Simulation summary

Task: estimate the r²SCAN+rVV10 result for HfSnO$_4$ (Cmmm).
Answer: density ρ 8.15 g/cm^3, energy above the convex hull of competing phases 33 meV atom⁻¹ and cohesive energy (E$_{coh}$) 6.47 eV/atom

Q: What does vdW-DF3-opt2 give for Pm$_2$SnI$_2$ (R$\bar{3}$m)?
A: The density ρ is 6.10 g/cm^3, the energy above the convex hull of competing phases is -21 meV atom⁻¹ and the N(E$_F$) is 0.24 per eV per atom.

Q: What does r²SCAN+rVV10 give for LaIrGe (P4/nmm) (no spin)?
A: The density ρ is 10.27 g/cm^3, the cohesive energy (E$_{coh}$) is 6.16 eV/atom and the N(E$_F$) is 0.457 per eV per atom.

Q: What does PBE give for ThV2Ge2C (P4/mmm)?
A: The density ρ is 8.61 g/cm^3, the energy above the convex hull of competing phases is 15 meV atom⁻¹, the cohesive energy (E$_{coh}$) is 5.97 eV/atom and the N(E$_F$) is 0.67 per eV per atom.

Task: estimate the r²SCAN result for NiIn4 (Cmmm).
Answer: density ρ 7.76 g/cm^3, energy above the convex hull of competing phases 79 meV atom⁻¹, cohesive energy (E$_{coh}$) 2.89 eV/atom and N(E$_F$) 0.51 per eV per atom

Q: What does r²SCAN give for Gd$_3$Y$_2$Pt$_2$Ge (I$\bar{4}$2m)?
A: The density ρ is 9.28 g/cm^3, the energy above the convex hull of competing phases is 46 meV atom⁻¹, the cohesive energy (E$_{coh}$) is 5.39 eV/atom and the N(E$_F$) is 0.65 per eV per atom.

Q: What does r²SCAN+rVV10 give for La$_3$AsS$_3$ (R3c)?
A: The density ρ is 5.67 g/cm^3, the energy above the convex hull of competing phases is -10 meV atom⁻¹ and the cohesive energy (E$_{coh}$) is 5.92 eV/atom.

Q: What does PBE give for Sr$_2$NbMo$_3$P$_4$ (P4$_2$/mcm)?
A: The density ρ is 5.61 g/cm^3, the energy above the convex hull of competing phases is 103 meV atom⁻¹, the cohesive energy (E$_{coh}$) is 5.00 eV/atom and the N(E$_F$) is 0.52 per eV per atom.

Q: What does r²SCAN give for Ti$_3$NiCu$_2$ (P4/mmm)?
A: The density ρ is 6.47 g/cm^3, the energy above the convex hull of competing phases is 67 meV atom⁻¹, the cohesive energy (E$_{coh}$) is 4.58 eV/atom and the N(E$_F$) is 0.73 per eV per atom.

Task: estimate the r²SCAN+D4 result for ordered GeSe$_{0.5}$S$_{0.5}$ (P2$_1$/m).
Answer: density ρ 4.71 g/cm^3 and energy above the convex hull of competing phases 23 meV atom⁻¹

Q: What does PBEsol give for Pb2BiF7 (Imm2)?
A: The density ρ is 8.22 g/cm^3.

Q: What does r²SCAN give for Sc$_3$PbC (Pm$\bar{3}$m)?
A: The density ρ is 6.26 g/cm^3, the cohesive energy (E$_{coh}$) is 5.32 eV/atom and the N(E$_F$) is 0.51 per eV per atom.